Calculated properties

amorphous HfO2 film surface with an areal OH density of 6.7/nm², reaction Hf(NMe2)4 → HfC8H24N4(H)* (in which the surface's O-H bond parts, with what it took from the surface in brackets; Hf(NMe2)4 = tetrakis(dimethylamido)hafnium) at a full inhibitor layer of 1-octanethiol (bound by OctSH + OH* → C8H17S* + H2O; 4.2 per nm²), 1.19 nm² cell, gas at 10 Pa by transition-state theory on optB88-vdW//r²SCAN+rVV10 (remark: not checked against measurements; from a constrained structure, not a true saddle; one patch of a glass that a learned potential made; the final products' energy is unknown; with estimated vibrations) → log10 of the net rate per site in s⁻¹, ignoring competing reactions (150 °C) -43.9, log10 of the net rate per site in s⁻¹, ignoring competing reactions (250 °C) -36.6, log10 of the net rate per site in s⁻¹, ignoring competing reactions (350 °C) -31.6
TiN(111), with a full layer of O in the places of the next N, and H on one O in three, reaction Ru(cymene)(chd) → C16H21Ru* + H* (by C-H scission; Ru(cymene)(chd) = (1,3-cyclohexadiene)(p-cymene)ruthenium), 0.93 nm² cell, gas at 10 Pa by transition-state theory on rev-vdW-DF2//r²SCAN+rVV10 (remark: this method missed its lab check on sticking probabilities; crowded by its periodic images; the product can fall back, so it assumes a further step that takes 1 s; with estimated vibrations) → log10 of the net rate per site in s⁻¹, ignoring competing reactions (150 °C) -25.1, log10 of the net rate per site in s⁻¹, ignoring competing reactions (250 °C) -23.2, log10 of the net rate per site in s⁻¹, ignoring competing reactions (350 °C) -21.9, log10 of the net rate per site in s⁻¹, ignoring competing reactions (450 °C) -21.0
amorphous SiO2 film surface with an areal OH density of 4.1/nm², reaction O-H* + Mo(NMe2)4 → O-Mo(NMe2)3* + HNMe2 (Mo(NMe2)4 = tetrakis(dimethylamido)molybdenum) at a full inhibitor layer of bis(dimethylamino)dimethylsilane (bound by SiMe2(NMe2)2 + H* → SiC4H12N* + C2H7N; 2.1 per nm²), less one molecule per cell,, 1.45 nm² cell, gas at 10 Pa by transition-state theory on HSE06-D3(BJ)//r²SCAN+rVV10 (remark: not checked against measurements; one patch of a glass that a learned potential made; the reference layer relaxed to a lower form; the slab has a lower form; with estimated vibrations) → log10 of the net rate per site in s⁻¹, ignoring competing reactions (150 °C) -0.7, log10 of the net rate per site in s⁻¹, ignoring competing reactions (250 °C) -1.3, log10 of the net rate per site in s⁻¹, ignoring competing reactions (350 °C) -1.6
bare W(110) surface, reaction Hf(NMe2)4 → C8H23HfN4* + H* (by C-H scission; Hf(NMe2)4 = tetrakis(dimethylamido)hafnium) at a full inhibitor layer of aniline (bound by aniline → C6H6N* + ½ H2; 2.7 per nm²), 1.48 nm² cell, gas at 10 Pa by transition-state theory on optB88-vdW//r²SCAN+rVV10 (remark: not checked against measurements; an unconfirmed saddle; assumes that the H is carried off; the inhibitors move aside, over an unknown barrier; with estimated vibrations) → log10 of the net rate per site in s⁻¹, ignoring competing reactions (150 °C) -7.0, log10 of the net rate per site in s⁻¹, ignoring competing reactions (250 °C) -7.0, log10 of the net rate per site in s⁻¹, ignoring competing reactions (350 °C) -6.9